DFT results

Crystal  Symmetry  Case  Theory  Workfunction [eV]  measured
LuGa3  -  film, in (111) orientation,, with a thickness of about 10 Å  GGA-PBE  4.05  -
fluorite-type CoSi2  Fm-3m  (111) surface, 6.1 Å film  GGA-PBEsol  5.21  CoSi2 (Fm-3m): work function = 4.4 eV (approximate mid-value of reported values)